Task: estimate the r2SCAN+rVV10 result for Mg(OH)2 (magnesium hydroxide) [#33].
Answer: ρ 2.65 g cm⁻³, energy relative to competing phases 37 meV atom⁻¹ and cohesive energy 4.31 eV per atom
Experiment gives Mg(OH)2 (P-3m1) a cohesive energy of 2005.9 kJ/mol (298 K). Experiment gives Mg(OH)2 (brucite, P-3m1) a density of 2.39 g/cm³ (given as specific gravity).

Q: What does r²SCAN give for rock-salt HfN [Fm-3m]?
A: The ρ is 13.80 g cm⁻³, the cohesive energy is 7.45 eV per atom and the DOS at EF is 0.30 per eV per atom.
In experiments on HfN (Fm-3m), the density is 13.84 g/cm³ (fcc, theoretical density) and the cohesive energy is 7.57 eV per atom (cubic, atomization energy from thermochemical data at 298 K).

Task: estimate the r2SCAN+rVV10 result for Cs2RhCl4F2 [#139].
Answer: ρ 3.80 g cm⁻³, energy relative to competing phases 33 meV atom⁻¹ and cohesive energy 3.45 eV per atom

Task: estimate the r2SCAN+rVV10 result for ScIBr [P63mc].
Answer: ρ 4.74 g cm⁻³, energy relative to competing phases 22 meV atom⁻¹ and cohesive energy 3.90 eV per atom